First-principles data

P63mc CdSe(0001)A on Fm-3m PbSe(111) was studied in r²SCAN+rVV10, where its work of separation equals 0.587 J m-2, its shortest distance across the interface equals 2.69 Å and its interfacial dipole equals 0.532 eV.